Computed values

PBE0-D3(BJ)//ωB97X-D3(BJ) predicts that gaseous SeMe(CF3) (name: methyl(trifluoromethyl)selenium) (remark: not checked against measurements) has an adiabatic ionization energy of 9.11 eV, an adiabatic electron affinity (the anion is in loosely held pieces) of 0.17 eV and an anion vertical detachment energy (the anion is in loosely held pieces) of 3.14 eV.
B2GP-PLYP-D3(BJ)//ωB97X-D3(BJ) gives gaseous AgCl (name: silver monochloride) (remark: not checked against measurements) an adiabatic ionization energy of 9.86 eV, a vertical electron affinity of 1.43 eV, an adiabatic electron affinity of 1.53 eV and an anion vertical detachment energy of 1.65 eV.
PBE0-D3(BJ)//ωB97X-D3(BJ) gives gaseous Cu(NH2)2 (name: diamidocopper) (remark: not checked against measurements) an adiabatic ionization energy (the cation is rearranged) of 7.83 eV.
ωB97M-V//ωB97X-D3(BJ) gives gaseous FeI3 (name: iron triiodide) (remark: not checked against measurements; unsure, as CCSD(T) disagrees) an adiabatic ionization energy (the cation is rearranged) of 8.75 eV and an adiabatic electron affinity of 4.51 eV.
B2GP-PLYP-D3(BJ)//ωB97X-D3(BJ) gives gaseous MoCpCl(CO) (name: carbonylchloro(cyclopentadienyl)molybdenum) (remark: not checked against measurements; a ground state's spin is unsure) an adiabatic ionization energy of 6.85 eV.
PBE0-D3(BJ)//ωB97X-D3(BJ) predicts that gaseous VCl3I (name: trichloroiodovanadium) (remark: not checked against measurements) has an adiabatic ionization energy of 8.96 eV and an adiabatic electron affinity of 4.00 eV.
ωB97M-V//ωB97X-D3(BJ) predicts that gaseous WF4(NEtMe) (name: (ethylmethylamido)tetrafluorotungsten) (remark: not checked against measurements) has an adiabatic ionization energy of 7.80 eV.
ωB97M-V//ωB97X-D3(BJ) predicts that gaseous CrS2 (name: chromium disulfide) (remark: not checked against measurements; unsure, as CCSD(T) disagrees; spin-contaminated) has an adiabatic ionization energy (the cation is rearranged) of 6.37 eV.
r²SCAN-D4//ωB97X-D3(BJ) gives gaseous C6H5I (name: iodobenzene) an adiabatic ionization energy of 8.43 eV.
PBE0-D3(BJ)//ωB97X-D3(BJ) gives gaseous AlMe2(NH2) (name: amidodimethylaluminium) (remark: not checked against measurements) an adiabatic ionization energy of 8.77 eV.
ωB97M-V//ωB97X-D3(BJ) gives gaseous InCl(OSiMe3) (name: chloro(trimethylsiloxo)indium) (remark: not checked against measurements) an adiabatic ionization energy of 7.44 eV.
ωB97M-V//ωB97X-D3(BJ) gives gaseous ScCl(NEtMe) (name: chloro(ethylmethylamido)scandium) (remark: not checked against measurements) an adiabatic ionization energy of 5.76 eV.